Compound & Symmetry & System & Method & Average outward relaxation of the first-neighbor shell around the defect [Å] & Maximum host-atom displacement [Å] \\
\hline
Zn$_4$RhY & F$\bar{4}$3m, no. 216 & V$_\text{Rh}^{0}$, cell size N$_{atoms}$ = 24 & DFT-r2SCAN & 0.017 & 0.074 \\